Simulation summary

DFT (r2SCAN) predicts that Cu3Ag (P21/m) has a resistivity times mean free path along worst axis of 8.67 ×10⁻¹⁶ Ω m².
r2SCAN+rVV10 predicts that RbNaIn₂I₈ (P-3, no. 147) has a quadrupole coupling size (Na) of 0.239 MHz, a highest NQR line (Na) of 0.120 MHz, a field gradient Vzz (In) of -0.50 ×10²¹ V/m², a field gradient's asymmetry (In) of 0.00, a quadrupole coupling size (In) of 9.35 MHz and a highest NQR line (In) of 1.56 MHz.
r2SCAN+rVV10 gives Rb₃Sm₂ErS₆ (C2/m, no. 12) a distance to the next valence band of 0.00 eV.
DFT (r2SCAN) gives Ba₃Pt₂Zn₂ (Immm, no. 71) a unscreened plasma energy of free electrons of 3.07 eV, a least unscreened plasma energy over polarisations of 2.47 eV, a lowest plasmon of 6.41 eV, a plasmonic quality −ε1/ε2 at 633 nm of 0.16, a sunlight absorbed by an opaque piece of 47 % and a daylight through a 10 nm film of 35 %.
DFT (r2SCAN) predicts that ScNiZnIn (F-43m, no. 216) has an absorption of a small sphere in water (400 to 700 nm) of 14 μm²/μm³ and an absorption of a small sphere in water (700 to 1350 nm) of 4.8 μm²/μm³.
DFT (r2SCAN) predicts that MnSbS₂ (R-3m, no. 166) has a wavelength (dip in reflectance) of 410 nm and a reflectance (dip in reflectance) of 40 %.
DFT (r2SCAN) predicts that SrMgSn (P-62m) has an absorption of a small sphere in water (400 to 700 nm) of 13 μm²/μm³ and an absorption of a small sphere in water (700 to 1350 nm) of 1.2 μm²/μm³.
DFT (r2SCAN) gives Ba4MnPa3O12 (Im-3m) a field gradient Vzz (Ba) of -4.91 ×10²¹ V/m², a field gradient's asymmetry (Ba) of 0.00, a quadrupole coupling size (Ba) of 28.0 MHz, a highest NQR line (Ba) of 14.0 MHz and a field gradient Vzz (Mn) of 0.00 ×10²¹ V/m².
r2SCAN+rVV10 predicts that BaSnAs (P4/nmm, no. 129) has a mean Bader charge (Ba) of 1.33 e, a mean Bader charge (Sn) of 0.01 e and a mean Bader charge (As) of -1.34 e.
r2SCAN+rVV10 predicts that CsAgThS₃ (Cmcm, no. 63) has a distance to the next valence band of 0.00 eV.
DFT (r2SCAN) gives RbAgCO₃ (Ibca, no. 73) an electron mass (along c) of 1.3 m_e, an electron mass (along b) of 2.2 m_e and an electron mass (along a) of 4.1 m_e.
DFT (r2SCAN) predicts that LaMgAuGa₂ (Imm2, no. 44) has a states at Fermi level with spin-orbit coupling of 0.40 per eV per atom.
r2SCAN+rVV10 predicts that SrSb2Se4 (Cmcm) has an energy of formation of -0.8 eV/atom.
DFT (r2SCAN) predicts that Tl₅At₂F₃ (C2/m, no. 12) has a r2SCAN gap without the coupling of 1.91 eV.
DFT (r2SCAN) predicts that barium metavanadate (C222, no. 21) has a distance to the next valence band of 0.08 eV.
r2SCAN+U predicts that Sr2TaMoO6 (P21/c) has a largest spin moment within a sphere of 1.68 μB, a mean spin splitting in the top 1 eV of filled states of 0.009 eV, a mean spin splitting in the bottom 1 eV of empty states of 0.017 eV and a best other order less best altermagnet of 0.4 meV per magnetic atom.
DFT (r2SCAN) gives Hf5ZrIn6 (Immm) a states at Fermi level with spin-orbit coupling of 0.59 per eV per atom.
DFT (r2SCAN) gives Sc₄RhIr₂ (R-3m, no. 166) a field gradient Vzz (Rh) of -1.22 ×10²¹ V/m² and a field gradient's asymmetry (Rh) of 0.00.
DFT (r2SCAN) predicts that Hg₃O₂Cl₂ (P2₁/c, no. 14) has a hole mass (at 10° from c) of 1.3 m_e, a hole mass (along b) of 1.5 m_e and a hole mass (at 10° from the normal to the bc plane) of 4.3 m_e.
DFT (r2SCAN) predicts that Sc₆AgC₃ (P2₁/m, no. 11) (remark: metallic, and in good metals electrons carry most of the heat) has a bulk over shear modulus of 2.38, a longitudinal sound speed of 6.17 km/s, a transverse sound speed of 3.20 km/s, a mean sound speed of 3.58 km/s, a Debye temperature of 415 K and a minimum lattice thermal conductivity of 1.1 W/(m K).
DFT (r2SCAN) predicts that Pd₂Zn₂In (P4/mbm, no. 127) has a states at the Fermi level of 0.32 per eV per atom.
DFT (r2SCAN) gives Sc₆Fe₂Rh (Immm, no. 71) a largest spin moment within a sphere of 2.27 μB.
DFT (r2SCAN) predicts that Ba₂MgAg₃Ga₄ (P-4m2, no. 115) has a volume of 24 Å³/atom.
DFT (r2SCAN) gives Sc3Pd12In (P4/mmm) an interband ε2 (0.5 eV) of 65, an interband ε2 (0.75 eV) of 22, an interband ε2 (1 eV) of 14, an interband ε2 (1.25 eV) of 13, an interband ε2 (1.5 eV) of 17 and an interband ε2 (2 eV) of 26.